Calculated properties

Calculations on a shorted capacitor of polar (Pca21) Hf0.5Zr0.5O2 (001) between Ti-ended TiN(111) electrodes (8 cation planes thick, ordered alloy, rock-salt TiN strained to fit the film, abrupt single-domain model, polarization counted from cubic fluorite, with Y in place of all the outermost cations and 1/2 O removed for each outermost cation at its top interface, at the top electrode) with spin-polarized r2SCAN+rVV10 on geometries relaxed without spin (remark: the same calculation in r2SCAN+rVV10 missed its lab check; includes any change in the interface's bonding) yield a ΔΦB for electrons (P away from electrode − P toward electrode) of 1.31 eV.

Calculations on non-polar orthorhombic (Pbcn) HfO2 with Y on 6.25% of the cation sites and W on 3.12% of the cation sites (stress-free, one quasi-random Hf29Y2WO64 cell) with LDA (remark: not checked against measurements) yield an E − E_Pca2_1 of 119.1 meV per formula unit.

With r2SCAN, we obtain for polar orthorhombic (Pca21) HfO2 with Y on 6.25% of the cation sites, Gd on 6.25% of the cation sites and compensating vacancies on 3.12% of the O sites (stress-free, one quasi-random Hf28Y2Gd2O62 cell, uniform polarization reversal with oxygen crossing the cation planes, through Pbcm) (remark: the same calculation in r2SCAN+rVV10 missed its lab check; real films switch at far lower fields) a homogeneous-switching coercive field from the path's steepest slope, forward of 23.7 MV/cm and an intrinsic coercive field for backward switching, from the steepest slope of the energy path of 30.6 MV/cm.

With a mean-field microkinetic model on RPBE//rev-vdW-DF2 (worse than guessing on published processes), we obtain for W thermal ALD on W(110) with W(CO)₆ as the precursor and NH₃ as the co-reactant (doses: 10 Pa for 2 s then 100 Pa for 10 s, with 5 s purges) (remark: this model missed its lab check; the model has no sink for the precursor's carbon, so any that stays limits growth; saturation is unsure, as dense layers rebuild the surface; no growth of W; that may be false, as this functional puts deposition too far uphill) a net W loading per cycle at T = 100 °C of 0.00 atoms/nm², a net W loading per cycle at T = 200 °C of 0.00 atoms/nm², a net W loading per cycle at T = 300 °C of 0.00 atoms/nm² and a net W loading per cycle at T = 400 °C of 0.00 atoms/nm².

With rev-vdW-DF2//r2SCAN+rVV10, we obtain for the reaction O-H* + Ti(NMe2)4 → O-Ti(NMe2)3* + HNMe2 (first ligand exchange) on dimerized silicon (100)-(2×1) whose dimers each carry one hydrogen atom and one OH group, the latter always on the same side of the row (slab area 1.18 nm² per cell) (remark: not checked against measurements) a reactant Ead (negative for exothermic adsorption) of -0.91 eV, a net energy change from isolated reactants to isolated products of -1.36 eV, a reaction energy ΔE at the best site sampled, with reactants and products at infinite separation of -1.47 eV, an energy of reaction with all products still adsorbed, relative to the isolated reactants of -1.95 eV and a desorption energy E_des of the gaseous product of 0.59 eV.

With r2SCAN+rVV10, we obtain for a polar o-phase (Pca21) ZrO₂ (101) film with 8 layers of metal ions and vacuum on both sides (polar direction c, 37 Å² surface cell with 2 F⁻ attached to the positive face and 2 O exchanged for F on the negative face) (remark: not checked against measurements; includes the effect of the field from its faces' net charge; the bare film is only metastable) a total-energy change from the pristine slab per charge pair introduced at the surfaces, with HF as reactant and H₂O as product (negative = exothermic) of -3.252 eV.

With PBEsol on HSE06 geometries, we obtain for the H-Si pair (Hᵢ–Si_B) in BN (F-43m, #216) (charge +1, spin 1/2, about C3v symmetry, nucleus: Si with 1 H at 1.63 Å and 4 N at 1.70 Å, part of the defect, 1.63 Å from the atom with the most spin) (remark: this charge is never the stable one) a ∫(ρ↑ − ρ↓) dV over the atom's Voronoi cell of 0.037 electrons.

With a collision-limit estimate on PBE0-D3(BJ), we obtain for the gas-phase reaction WOCl4(AsH3) → WOCl4 + AsH3 (remark: not checked against measurements; at the collision or kT/h limit) an upper bound on log10(k∞/s⁻¹) at 200 °C of 13.0.

With PBEsol, we obtain for Mo3Si (Pm-3n) (Cr3Si-type structure, in tension along [111], other stresses relaxed) (remark: not checked against measurements) an engineering strain corresponding to the ideal tensile strength of 20 %.

Calculations on near-interfacial V_O defect containing 2 added H atoms, a-HfO₂ on a-SiO₂ (1.2 Å from interface 1 on the amorphous HfO₂ side) with HISS (remark: one site in one model; a nearby site is lower; a lower state of another sort isn't counted; a lower structure may be missing; not checked against measurements) yield an energy required to remove 2 H as free atoms, with the charge staying at +2 of 5.01 eV.

With transition-state theory on rev-vdW-DF2//r2SCAN+rVV10, we obtain for the ligand transfer O* + CF4 → O-CF3* + F*, which hands F to a top Hf atom (originally bonded to 5 O) on clean amorphous HfO₂ surface (1.19 nm^2 surface supercell) (remark: not checked against measurements; a lower path may exist; one patch of a glass that a learned potential made) a log10 of the rate per vacant site in s⁻¹ for barrier crossing from the gas phase, 1 Torr and 150 °C of -12.9, a log10 of the rate per vacant site in s⁻¹ for barrier crossing from the gas phase, 1 Torr and 250 °C of -10.0, a log10 of the rate per vacant site in s⁻¹ for barrier crossing from the gas phase, 1 Torr and 350 °C of -8.0, a log10 of the rate constant (s⁻¹) from the adsorbed state at 150 °C of -5.6, a log10 of the rate constant (s⁻¹) from the adsorbed state at 250 °C of -2.2 and a log10 of the rate constant (s⁻¹) from the adsorbed state at 350 °C of 0.1.

Calculations on the etch step (*N)2Si(OH)2 + H2O(g) + H2O(g) → (*N)Si(OH)3 + *NH + H2O(g) (H2O breaking the Si-N back bond, with a second H2O as the proton's relay; once the site has reacted with 1 H2O; the site also has a dative bond to *NH2) on (0001) face of beta-Si₃N₄ carrying 6.0 OH and 6.0 NH groups per square nanometer (supercell cross-section 1.50 nm²) with r2SCAN+rVV10 (remark: the saddle covers only part of the step; the surface is metastable, as it has a lower form) yield a change in zero-point energy from the adsorbed reactant to the transition state of -0.14 eV and a zero-point correction to the barrier measured from the separated reactants of 0.09 eV.

Calculations on the aqueous equilibrium [WO3(OH)]⁻ + C2H5NO2 ⇌ [WO2(C2H4NO2)(OH)2]⁻ (ligand, in any protonation state: acetohydroxamate) with PBE0-D3(BJ)/SMD//B3LYP-D4 with 12 explicit outer waters (remark: not checked against measurements, and ωB97M-V/SMD's mean absolute error on binding constants is 2.5 log units) yield a logarithmic equilibrium constant log K at 25 °C of 2.6.

Calculations on Nb (Im-3m) (in shear on (110) along [1-10], other stresses relaxed) with r2SCAN (remark: past the first instability in r2SCAN) yield a shear-induced dilatation at 22.8% shear strain of 1.6 % and a shear-induced dilatation at 24.5% shear strain of 1.8 %.

With r2SCAN+rVV10, we obtain for a Cl atom (bonded to B, and to Ta of the surface; one of 2 alike) of intact adsorbed BCl3 on clean (100) facet of the cubic polymorph of TaN (distorted structure) (adsorbed at an areal density of 0.65/nm²) (remark: the thin slab distorts; the surface is metastable, as it has a lower form; a bond of the surface opens) a chlorine–boron bond length of 1.96 Å, a r(Cl_ads–Ta_surf) of 2.60 Å and a perpendicular height above the outermost heavy atom of the adsorbate-free substrate of 2.0 Å.

Calculations on the short-circuited TiN(111)/Pca2_1-ZrO₂(001)/TiN(111) heterostructure with each electrode terminated by its Ti plane (8 cation planes thick, rock-salt TiN strained to fit the film, abrupt single-domain model, polarization counted from cubic fluorite, with 1/2 F added for each outermost cation at its top interface, at the bottom electrode) with LDA on r2SCAN+rVV10 geometries (remark: the same calculation in r2SCAN+rVV10 missed its lab check; a band edge is near the Fermi level in r2SCAN+rVV10, so carriers may spill into the film; electrons in the film probably pin an interface's barrier; includes any change in the interface's bonding) yield a ΔΦB for electrons (P away from electrode − P toward electrode) of 0.45 eV.